First-principles data

Crystal & Symmetry & Case & Method & Result \\
\hline
PtSnSi & R-3m & 119Sn Mössbauer parameters & r2SCAN & isomer shift against CaSnO3 or SnO2 (Sn) 2.35 mm/s; quadrupole splitting (Sn) 0.01 mm/s; field gradient Vzz (Sn) -0.134 ×10²¹ V/m²; field gradient's asymmetry (Sn) 0.00 \\
Nb$_4$SnC$_2$Se & P-6m2 & - & r2SCAN & volume 15 Å³ per atom \\
Y$_2$Co$_2$B$_2$C & C2/m & - & r2SCAN & electrons per atom (filled shells, Y 4d) 2.1; electrons per atom (filled shells, Co 3d) 7.7; band centre from the Fermi level (filled shells, Co 3d) -2.84 eV; electrons per atom (filled shells, B 2p) 2.5; band centre from the Fermi level (filled shells, B 2p) -3.18 eV; electrons per atom (filled shells, C 2p) 3.2 \\
YInGa$_2$S$_6$ & C2/c & - & r2SCAN & field gradient Vzz (Y) 2.95 ×10²¹ V/m²; field gradient's asymmetry (Y) 0.02; field gradient Vzz (In) -12.4 ×10²¹ V/m²; field gradient's asymmetry (In) 0.31; quadrupole coupling size (In) 231 MHz; highest NQR line (In) 38.2 MHz \\